Simulation summary

Task: estimate the r2SCAN meta-GGA result for hexagonal Os5Tb12C15 (P-62m).
Answer: stiffness matrix element C11 248 GPa, stiffness matrix element C12 98.0 GPa, stiffness matrix element C13 44.0 GPa, stiffness matrix element C33 268 GPa and stiffness matrix element C44 46.0 GPa

Q: What does r2SCAN meta-GGA give for tetragonal Ru5NbTi4 (P4/mmm)?
A: The stiffness matrix element C11 is 418 GPa, the stiffness matrix element C12 is 130 GPa, the stiffness matrix element C13 is 151 GPa, the stiffness matrix element C33 is 416 GPa, the stiffness matrix element C44 is 92.0 GPa and the stiffness matrix element C66 is 94.3 GPa.

Q: What does r2SCAN meta-GGA give for monoclinic MgNa4Si2Se6 (C2)?
A: The stiffness matrix element C46 is 2.5 GPa.

Task: estimate the r2SCAN+rVV10 result for monoclinic Ge2SiAs3 (C2/m).
Answer: stiffness matrix element C11 40.8 GPa, stiffness matrix element C12 28.8 GPa, stiffness matrix element C13 17.3 GPa, stiffness matrix element C22 142 GPa, stiffness matrix element C23 12.7 GPa and stiffness matrix element C33 97.5 GPa

Q: What does r2SCAN+rVV10 give for rhombohedral SnCaSe3 (R-3)?
A: The stiffness matrix element C15 is 7.5 GPa.

Q: What does r2SCAN+rVV10 give for monoclinic SnGe2F6 (C2/c)?
A: The stiffness matrix element C44 is 8.3 GPa, the stiffness matrix element C55 is 5.6 GPa, the stiffness matrix element C66 is 1.8 GPa, the stiffness matrix element C15 is 3.7 GPa, the stiffness matrix element C25 is 1.8 GPa and the stiffness matrix element C35 is 4.2 GPa.

Q: What does r2SCAN+rVV10 give for rhombohedral MgHPO3·6H2O (R3)?
A: The stiffness matrix element C11 is 75.3 GPa, the stiffness matrix element C12 is 42.5 GPa, the stiffness matrix element C13 is 27.2 GPa, the stiffness matrix element C33 is 40.3 GPa, the stiffness matrix element C44 is 10.8 GPa and the stiffness matrix element C14 is -1.3 GPa.

Q: What does r2SCAN+U+rVV10 give for monoclinic TiCl3 (C2/c)?
A: The stiffness matrix element C46 is -1.2 GPa.

Task: estimate the r2SCAN meta-GGA result for orthorhombic Ga5Ir6Mn (Immm).
Answer: stiffness matrix element C44 99.4 GPa, stiffness matrix element C55 82.2 GPa and stiffness matrix element C66 106 GPa

Q: What does r2SCAN+rVV10 give for triclinic Tc2CuO8 (P-1)?
A: The stiffness matrix element C45 is 2.9 GPa, the stiffness matrix element C46 is 2.3 GPa and the stiffness matrix element C56 is 7.1 GPa.

Task: estimate the r2SCAN meta-GGA result for tetragonal SnGa3Pt4Sr2 (P-4m2).
Answer: stiffness matrix element C11 143 GPa, stiffness matrix element C12 66.9 GPa, stiffness matrix element C13 94.6 GPa, stiffness matrix element C33 141 GPa, stiffness matrix element C44 31.0 GPa and stiffness matrix element C66 3.5 GPa

Q: What does r2SCAN meta-GGA give for monoclinic RhCaO3 (P21/m)?
A: The stiffness matrix element C44 is 86.1 GPa, the stiffness matrix element C55 is 47.2 GPa, the stiffness matrix element C66 is 72.2 GPa, the stiffness matrix element C15 is -8.3 GPa, the stiffness matrix element C25 is -0.5 GPa and the stiffness matrix element C35 is -0.5 GPa.